[r²SCAN] PaPuP2 [R-3m, No. 166]: electric field gradient (EFG) V_zz at phosphorus nuclei = 0.00 ×10²¹ V/m²
[r²SCAN] Nb2NiGe [P21/m, No. 11]: electric field gradient (EFG) V_zz at nickel nuclei = 2.03 ×10²¹ V/m², EFG asymmetry parameter η at the Ni site = 0.97, size of the Ni NMR quadrupolar coupling C_Q = 7.97 MHz, highest NQR transition frequency for Ni = 4.57 MHz, electric field gradient (EFG) V_zz at germanium nuclei = 1.57 ×10²¹ V/m², EFG asymmetry parameter η at the Ge site = 0.76
[r²SCAN] TlNdMo2O8 [P4/nnc, No. 126]: electric field gradient (EFG) V_zz at oxygen nuclei = -2.43 ×10²¹ V/m², EFG asymmetry parameter η at the O site = 0.94, size of the O NMR quadrupolar coupling C_Q = 1.51 MHz, highest NQR transition frequency for O = 0.402 MHz
[r²SCAN] In8Ga3Bi2 [C2/m, No. 12]: electric field gradient (EFG) V_zz at bismuth nuclei = 31.3 ×10²¹ V/m², EFG asymmetry parameter η at the Bi site = 0.02, size of the Bi NMR quadrupolar coupling C_Q = 319 MHz, highest NQR transition frequency for Bi = 53.2 MHz
[r2SCAN+rVV10] C7H5AgN4 [P21/c, No. 14]: electric field gradient (EFG) V_zz at silver nuclei = 15.3 ×10²¹ V/m², EFG asymmetry parameter η at the Ag site = 0.37
[r2SCAN+rVV10] YZnInTe3 [P21/m]: electric field gradient (EFG) V_zz at indium nuclei = 2.34 ×10²¹ V/m², EFG asymmetry parameter η at the In site = 0.15, size of the In NMR quadrupolar coupling C_Q = 43.7 MHz, highest NQR transition frequency for In = 7.27 MHz
[r²SCAN] Y2Rh5InGa2 [P4/mbm, No. 127]: electric field gradient (EFG) V_zz at yttrium nuclei = -5.02 ×10²¹ V/m², EFG asymmetry parameter η at the Y site = 0.50, electric field gradient (EFG) V_zz at indium nuclei = 2.06 ×10²¹ V/m², EFG asymmetry parameter η at the In site = 0.00, size of the In NMR quadrupolar coupling C_Q = 38.5 MHz, highest NQR transition frequency for In = 6.41 MHz
[r²SCAN] SrLaPt2 [Amm2, No. 38]: electric field gradient (EFG) V_zz at strontium nuclei = 0.63 ×10²¹ V/m², EFG asymmetry parameter η at the Sr site = 0.83, size of the Sr NMR quadrupolar coupling C_Q = 4.66 MHz, highest NQR transition frequency for Sr = 0.732 MHz, electric field gradient (EFG) V_zz at lanthanum nuclei = 2.78 ×10²¹ V/m², EFG asymmetry parameter η at the La site = 0.94
[r2SCAN+U] Sr2FeTiO6 [Fm-3m, No. 225]: electric field gradient (EFG) V_zz at strontium nuclei = 0.00 ×10²¹ V/m², electric field gradient (EFG) V_zz at oxygen nuclei = 7.55 ×10²¹ V/m², EFG asymmetry parameter η at the O site = 0.01, size of the O NMR quadrupolar coupling C_Q = 4.67 MHz, highest NQR transition frequency for O = 1.40 MHz
[r2SCAN+U+rVV10] α-cobalt(II) iodide [P-3m1, No. 164]: electric field gradient (EFG) V_zz at cobalt nuclei = 8.46 ×10²¹ V/m², EFG asymmetry parameter η at the Co site = 0.00, size of the Co NMR quadrupolar coupling C_Q = 85.9 MHz, highest NQR transition frequency for Co = 18.4 MHz, electric field gradient (EFG) V_zz at iodine nuclei = -5.83 ×10²¹ V/m², EFG asymmetry parameter η at the I site = 0.00
[r²SCAN] Mn4CuAlC2 [P-6m2]: electric field gradient (EFG) V_zz at copper nuclei = -5.24 ×10²¹ V/m², EFG asymmetry parameter η at the Cu site = 0.00, size of the Cu NMR quadrupolar coupling C_Q = 27.9 MHz, highest NQR transition frequency for Cu = 13.9 MHz, electric field gradient (EFG) V_zz at aluminum nuclei = -2.55 ×10²¹ V/m², EFG asymmetry parameter η at the Al site = 0.00
[r²SCAN] KNaAl2O(AsO4)2 [Pnma, No. 62]: electric field gradient (EFG) V_zz at potassium nuclei = -2.93 ×10²¹ V/m², EFG asymmetry parameter η at the K site = 0.14, size of the K NMR quadrupolar coupling C_Q = 4.27 MHz, highest NQR transition frequency for K = 2.14 MHz, electric field gradient (EFG) V_zz at sodium nuclei = -1.22 ×10²¹ V/m², EFG asymmetry parameter η at the Na site = 0.28
[r²SCAN] Co2Zn2B [P4/mbm, No. 127]: electric field gradient (EFG) V_zz at cobalt nuclei = -4.96 ×10²¹ V/m², EFG asymmetry parameter η at the Co site = 0.48, size of the Co NMR quadrupolar coupling C_Q = 50.3 MHz, highest NQR transition frequency for Co = 10.5 MHz, electric field gradient (EFG) V_zz at zinc nuclei = 6.96 ×10²¹ V/m², EFG asymmetry parameter η at the Zn site = 0.81
[r²SCAN] Na7H5O [Cmcm, No. 63]: electric field gradient (EFG) V_zz at oxygen nuclei = -3.48 ×10²¹ V/m², EFG asymmetry parameter η at the O site = 0.59, size of the O NMR quadrupolar coupling C_Q = 2.15 MHz, highest NQR transition frequency for O = 0.610 MHz
[r²SCAN] Sr2Au3Ga4Si [P-4m2, No. 115]: electric field gradient (EFG) V_zz at strontium nuclei = 2.68 ×10²¹ V/m², EFG asymmetry parameter η at the Sr site = 0.66, size of the Sr NMR quadrupolar coupling C_Q = 19.8 MHz, highest NQR transition frequency for Sr = 3.18 MHz, electric field gradient (EFG) V_zz at silicon nuclei = -4.16 ×10²¹ V/m², EFG asymmetry parameter η at the Si site = 0.00
[r²SCAN] YPd5Si [P4/mmm, No. 123]: electric field gradient (EFG) V_zz at yttrium nuclei = -2.15 ×10²¹ V/m², EFG asymmetry parameter η at the Y site = 0.00, electric field gradient (EFG) V_zz at silicon nuclei = 0.12 ×10²¹ V/m², EFG asymmetry parameter η at the Si site = 0.00
[r²SCAN] Mn2Ti3S8 [C2/m, No. 12]: electric field gradient (EFG) V_zz at manganese nuclei = 2.93 ×10²¹ V/m², EFG asymmetry parameter η at the Mn site = 0.29, size of the Mn NMR quadrupolar coupling C_Q = 23.4 MHz, highest NQR transition frequency for Mn = 6.90 MHz
[r²SCAN] BaSrAg3 [Cmcm, No. 63]: electric field gradient (EFG) V_zz at barium nuclei = -0.89 ×10²¹ V/m², EFG asymmetry parameter η at the Ba site = 0.83, size of the Ba NMR quadrupolar coupling C_Q = 5.09 MHz, highest NQR transition frequency for Ba = 2.82 MHz, electric field gradient (EFG) V_zz at strontium nuclei = -0.37 ×10²¹ V/m², EFG asymmetry parameter η at the Sr site = 0.83
[r²SCAN] Pr3Rh4Sn13-type Yb3Co4Ge13: electric field gradient (EFG) V_zz at cobalt nuclei = 2.60 ×10²¹ V/m², EFG asymmetry parameter η at the Co site = 0.00, size of the Co NMR quadrupolar coupling C_Q = 26.4 MHz, highest NQR transition frequency for Co = 5.65 MHz
[r²SCAN] Ta2Nb5V [I4/mmm, No. 139]: electric field gradient (EFG) V_zz at vanadium nuclei = 0.89 ×10²¹ V/m², EFG asymmetry parameter η at the V site = 0.07, size of the V NMR quadrupolar coupling C_Q = 1.12 MHz, highest NQR transition frequency for V = 0.240 MHz
[r²SCAN] antiferroelectric orthorhombic lead hafnate: electric field gradient (EFG) V_zz at hafnium nuclei = -5.49 ×10²¹ V/m², EFG asymmetry parameter η at the Hf site = 0.56, size of the Hf NMR quadrupolar coupling C_Q = 447 MHz, highest NQR transition frequency for Hf = 92.7 MHz
[r2SCAN+rVV10] SrLaPt [Pmmn, No. 59]: electric field gradient (EFG) V_zz at strontium nuclei = 3.67 ×10²¹ V/m², EFG asymmetry parameter η at the Sr site = 0.39, size of the Sr NMR quadrupolar coupling C_Q = 27.0 MHz, highest NQR transition frequency for Sr = 4.45 MHz, electric field gradient (EFG) V_zz at lanthanum nuclei = -3.18 ×10²¹ V/m², EFG asymmetry parameter η at the La site = 0.71
[r2SCAN+rVV10] Ta2Te3Se [P-6m2]: electric field gradient (EFG) V_zz at selenium nuclei = -8.62 ×10²¹ V/m², EFG asymmetry parameter η at the Se site = 0.00
[r²SCAN] Rb2Mg2O3 [P21/c, No. 14]: electric field gradient (EFG) V_zz at rubidium nuclei = -10.3 ×10²¹ V/m², EFG asymmetry parameter η at the Rb site = 0.94, size of the Rb NMR quadrupolar coupling C_Q = 33.4 MHz, highest NQR transition frequency for Rb = 19.0 MHz, electric field gradient (EFG) V_zz at magnesium nuclei = 1.45 ×10²¹ V/m², EFG asymmetry parameter η at the Mg site = 0.46
[r²SCAN] Lu3Pd4 [R-3, No. 148]: electric field gradient (EFG) V_zz at lutetium nuclei = -6.54 ×10²¹ V/m², EFG asymmetry parameter η at the Lu site = 0.33, size of the Lu NMR quadrupolar coupling C_Q = 552 MHz, highest NQR transition frequency for Lu = 117 MHz
[r²SCAN] Sr3InGaSi2 [Imm2, No. 44]: electric field gradient (EFG) V_zz at indium nuclei = 5.61 ×10²¹ V/m², EFG asymmetry parameter η at the In site = 0.74, size of the In NMR quadrupolar coupling C_Q = 105 MHz, highest NQR transition frequency for In = 16.7 MHz, electric field gradient (EFG) V_zz at gallium nuclei = 1.44 ×10²¹ V/m², EFG asymmetry parameter η at the Ga site = 0.32
[r²SCAN] YMgRh [Pnma, No. 62]: electric field gradient (EFG) V_zz at rhodium nuclei = -5.57 ×10²¹ V/m², EFG asymmetry parameter η at the Rh site = 0.34
[r²SCAN] Sc5Pt2As [I4/mcm, No. 140]: electric field gradient (EFG) V_zz at arsenic nuclei = 2.85 ×10²¹ V/m², EFG asymmetry parameter η at the As site = 0.00, size of the As NMR quadrupolar coupling C_Q = 21.4 MHz, highest NQR transition frequency for As = 10.7 MHz
[r²SCAN] VWAsP [Pmn21]: electric field gradient (EFG) V_zz at vanadium nuclei = -1.59 ×10²¹ V/m², EFG asymmetry parameter η at the V site = 0.88, size of the V NMR quadrupolar coupling C_Q = 2.00 MHz, highest NQR transition frequency for V = 0.392 MHz, electric field gradient (EFG) V_zz at tungsten nuclei = 16.0 ×10²¹ V/m², EFG asymmetry parameter η at the W site = 0.08
[r2SCAN+U] NiPtNbO6 [P42nm]: electric field gradient (EFG) V_zz at nickel nuclei = 0.06 ×10²¹ V/m², EFG asymmetry parameter η at the Ni site = 0.67, size of the Ni NMR quadrupolar coupling C_Q = 0.239 MHz, highest NQR transition frequency for Ni = 0.128 MHz, electric field gradient (EFG) V_zz at niobium nuclei = -2.75 ×10²¹ V/m², EFG asymmetry parameter η at the Nb site = 0.87
[r2SCAN+U+rVV10] NaCuNpBr6 [P-31c, No. 163]: electric field gradient (EFG) V_zz at sodium nuclei = -0.094 ×10²¹ V/m², EFG asymmetry parameter η at the Na site = 0.00, size of the Na NMR quadrupolar coupling C_Q = 0.238 MHz, highest NQR transition frequency for Na = 0.119 MHz, electric field gradient (EFG) V_zz at copper nuclei = 0.27 ×10²¹ V/m², EFG asymmetry parameter η at the Cu site = 0.00
[r2SCAN+rVV10] Na2AgSb [Cmcm, No. 63]: electric field gradient (EFG) V_zz at sodium nuclei = -0.51 ×10²¹ V/m², EFG asymmetry parameter η at the Na site = 0.81, size of the Na NMR quadrupolar coupling C_Q = 1.29 MHz, highest NQR transition frequency for Na = 0.711 MHz, electric field gradient (EFG) V_zz at silver nuclei = -17.4 ×10²¹ V/m², EFG asymmetry parameter η at the Ag site = 0.39